Computed values

According to r²SCAN+rVV10, a Mo atom (bonded to O and 4 Cl, and to 2 Co of the surface) of intact adsorbed MoOCl4 on clean Co(0001) (surface coverage 1.19 nm⁻²) (remark: at best metastable, as a reacted form is lower) has a Mo-O bond distance of 1.92 Å, a min. Mo-Cl bond distance of 2.31 Å, a longest Mo–Cl bond of 2.66 Å, a minimum Mo–Co bond distance to the substrate of 2.44 Å, a longest Mo–Co bond length to the surface of 3.15 Å and a z − z(top heavy atom of the adsorbate-free surface) of 2.1 Å.